At the LAK on r2SCAN geometries level, an O atom (bonded to 2 In and 1 Ga; 2.71 Å from the defect) at an O vacancy (charge 0; the missing O was bonded to 2 In and 1 Ga; nearest metals In at 1.5 Å, In at 1.8 Å, Ga at 2.2 Å, In at 3.6 Å and Ga at 3.7 Å) in non-crystalline In–Ga–Zn oxide with [In]:[Ga]:[Zn] = 3:2:1 (remark: such values missed their lab check; a learned potential made the glass; the structure isn't a minimum in HSE06) shows a ¹⁷O quadrupole coupling C_Q (eQV_zz/h) of 4.84 MHz.

According to LAK on r2SCAN geometries, an O atom (bonded to 1 In, 1 Ga and 1 Zn; 3.37 Å from the defect) at interstitial H (charge -1; as a hydroxyl; nearest metals Zn at 2.5 Å, Zn at 2.6 Å, In at 2.8 Å, Ga at 2.9 Å and Zn at 3.1 Å) in amorphous InGaZnO4 of low density (5.24 g/cm³) (remark: such values missed their lab check; a learned potential made the glass; the structure isn't a minimum in HSE06; metals trap two of the electrons, and in HSE06 such forms are almost never as stable as charge +1) has a ¹⁷O quadrupole coupling C_Q (eQV_zz/h) of -4.94 MHz.

At the LAK on r2SCAN geometries level, an O atom (bonded to 3 Ga; 2.84 Å from the defect) at interstitial H (charge -1; as H on metal; nearest metals Ga at 1.6 Å, Zn at 2.2 Å, Zn at 2.8 Å, Ga at 2.9 Å and Ga at 3.0 Å) in amorphous Ga-Zn-O with Ga:Zn = 5:1 (remark: such values missed their lab check; a learned potential made the glass; usually not the lowest form at this charge) shows a ¹⁷O quadrupole coupling C_Q (eQV_zz/h) of 5.67 MHz.

At the HSE06 on r2SCAN geometries level, an O atom (bonded to 1 Ga and 3 Zn; 2.75 Å from the defect) at an O vacancy holding one H (charge -1; as H on metal; the missing O was bonded to 1 Ga and 3 Zn; nearest metals Ga at 1.7 Å, Zn at 1.8 Å, Zn at 2.3 Å, Zn at 2.6 Å and Zn at 3.1 Å) in amorphous Ga-Zn-O with Ga:Zn = 1:5 (remark: such values missed their lab check; a learned potential made the glass; it may ionize in a larger cell; metals trap two of the electrons, and in HSE06 such forms are almost never as stable as charge +1) shows a ¹⁷O quadrupole coupling C_Q (eQV_zz/h) of 3.30 MHz.

At the HSE06 on r2SCAN geometries level, an O atom (bonded to 4 In; 3.01 Å from the defect) at an O vacancy (charge 0; the missing O was bonded to 4 In; nearest metals In at 1.7 Å, In at 2.2 Å, In at 2.3 Å, In at 2.6 Å and In at 3.8 Å) in amorphous In2O3 (remark: such values missed their lab check; a learned potential made the glass; it may ionize in a larger cell; includes a lasting rearrangement of the glass) shows a ¹⁷O quadrupole coupling C_Q (eQV_zz/h) of 2.21 MHz.

At the LAK on r2SCAN geometries level, an O atom (bonded to 3 In and 1 Zn; 2.76 Å from the defect) at interstitial H (charge -1; as H on metal; nearest metals In at 1.7 Å, Zn at 2.2 Å, Ga at 3.0 Å, In at 3.1 Å and In at 3.5 Å) in non-crystalline In–Ga–Zn oxide with [In]:[Ga]:[Zn] = 10:1:1 (remark: such values missed their lab check; a learned potential made the glass; usually not the lowest form at this charge; includes a lasting rearrangement of the glass; the sign means little, as η is near 1) shows a ¹⁷O quadrupole coupling C_Q (eQV_zz/h) of 1.75 MHz.

At the r2SCAN level, an O atom (bonded to 2 In and 1 Ga at 1.82 to 2.17 Å) in amorphous In-Ga-O with In:Ga = 1:2 (defect-free, melt-quenched sample 5) (remark: such values missed their lab check; a learned potential made the glass) shows a ¹⁷O quadrupole coupling C_Q (eQV_zz/h) of 5.45 MHz and a quadrupole asymmetry parameter η of 0.57.

At the r2SCAN level, an O atom (bonded to 2 In and 1 Zn; 3.15 Å from the defect) at an O vacancy holding one H (charge +1; as H on metal; the missing O was bonded to 4 Zn; nearest metals Zn at 1.9 Å, Zn at 1.9 Å, Zn at 2.4 Å, Zn at 3.1 Å and Zn at 3.2 Å) in amorphous In-Zn-O with In:Zn = 1:2 (remark: such values missed their lab check; a learned potential made the glass) shows a ¹⁷O quadrupole coupling C_Q (eQV_zz/h) of 4.17 MHz and a quadrupole asymmetry parameter η of 0.30.

According to LAK on r2SCAN geometries, an O atom (bonded to 3 In and 1 Zn; 2.82 Å from the defect) at an O vacancy (charge 0; the missing O was bonded to 2 In and 2 Zn; nearest metals In at 1.6 Å, In at 1.8 Å, Zn at 2.3 Å, Zn at 2.5 Å and Zn at 3.2 Å) in non-crystalline In–Ga–Zn oxide with [In]:[Ga]:[Zn] = 3:1:1 (remark: such values missed their lab check; a learned potential made the glass; includes a lasting rearrangement of the glass) has a ¹⁷O quadrupole coupling C_Q (eQV_zz/h) of -2.91 MHz.

At the r2SCAN level, an O atom (bonded to 2 Ga and 1 Zn; 3.38 Å from the defect) at interstitial H (charge -1; as a hydroxyl; nearest metals Ga at 2.3 Å, Zn at 2.5 Å, Zn at 3.0 Å, In at 3.2 Å and Zn at 3.4 Å) in non-crystalline In–Ga–Zn oxide with [In]:[Ga]:[Zn] = 1:3:2 (remark: such values missed their lab check; a learned potential made the glass; metals trap two of the electrons, and in HSE06 such forms are almost never as stable as charge +1; the sign means little, as η is near 1) shows a ¹⁷O quadrupole coupling C_Q (eQV_zz/h) of 4.65 MHz and a quadrupole asymmetry parameter η of 0.96.

At the r2SCAN level, an O atom (bonded to 3 In and 1 Ga; 2.70 Å from the defect) at interstitial H (charge -1; as H on metal; nearest metals In at 1.8 Å, In at 2.2 Å, Ga at 2.7 Å, Zn at 2.8 Å and Ga at 2.9 Å) in non-crystalline In–Ga–Zn oxide with [In]:[Ga]:[Zn] = 2:1:2 (remark: such values missed their lab check; a learned potential made the glass; usually not the lowest form at this charge) shows a ¹⁷O quadrupole coupling C_Q (eQV_zz/h) of -2.76 MHz and a quadrupole asymmetry parameter η of 0.76.

According to HSE06 on r2SCAN geometries, an O atom (bonded to 1 Ga and 2 Zn; 3.03 Å from the defect) at an O vacancy holding one H (charge -1; as H on metal; the missing O was bonded to 2 Ga and 1 Zn; nearest metals Ga at 1.9 Å, Zn at 2.1 Å, Ga at 2.6 Å, Zn at 3.0 Å and Zn at 3.1 Å) in amorphous Ga-Zn-O with Ga:Zn = 1:1 (remark: such values missed their lab check; a learned potential made the glass; metals trap two of the electrons) has a ¹⁷O quadrupole coupling C_Q (eQV_zz/h) of 5.86 MHz.

According to LAK on r2SCAN geometries, an O atom (bonded to 3 Ga; 2.95 Å from the defect) at an O vacancy with one H 4.1 Å away (charge -1; as H on metal; the missing O was bonded to 2 Ga and 1 Zn; the metals nearest to the vacant site are Zn at 1.3 Å, Ga at 1.4 Å, Ga at 2.5 Å, Ga at 3.3 Å and Ga at 3.7 Å) in amorphous Ga-Zn oxide (Ga:Zn = 2:1) (remark: such values missed their lab check; a learned potential made the glass; metals trap two of the electrons; includes a lasting rearrangement of the glass) has a ¹⁷O quadrupole coupling C_Q (eQV_zz/h) of 4.50 MHz.

At the r2SCAN level, an O atom (bonded to 3 Ga at 1.89 to 2.01 Å) in amorphous In-Ga oxide (In:Ga = 2:1) (defect-free, quenched sample 8) (remark: such values missed their lab check; a learned potential made the glass) shows a ¹⁷O quadrupole coupling C_Q (eQV_zz/h) of 5.39 MHz and a quadrupole asymmetry parameter η of 0.42.

At the HSE06 on r2SCAN geometries level, an O atom (bonded to 4 Zn; 2.88 Å from the defect) at an O vacancy (charge 0; the missing O was bonded to 1 Ga and 3 Zn; nearest metals Zn at 1.4 Å, Zn at 1.8 Å, Zn at 1.8 Å, Ga at 3.2 Å and Zn at 3.2 Å) in amorphous Ga-Zn oxide (Ga:Zn = 1:2) (remark: such values missed their lab check; a learned potential made the glass; includes a lasting rearrangement of the glass) shows a ¹⁷O quadrupole coupling C_Q (eQV_zz/h) of -2.80 MHz.

At the r2SCAN level, an O atom (bonded to 3 Ga and 1 Zn at 1.88 to 2.15 Å) in non-crystalline In–Ga–Zn oxide with [In]:[Ga]:[Zn] = 1:4:1 (defect-free, melt-quenched sample 8) (remark: such values missed their lab check; a learned potential made the glass) shows a ¹⁷O quadrupole coupling C_Q (eQV_zz/h) of -3.83 MHz and a quadrupole asymmetry parameter η of 0.46.